First-principles data

With PBE0-1/3, we obtain for CaPbTeBr2 (space group P2/m) (remark: doubtful: it includes the strain energy of another functional's geometry) an energy of mixing ΔE_mix (reference states: Pb2TeBr2 and Ca2TeBr2, both in space group R-3m) of -5.909 meV per atom.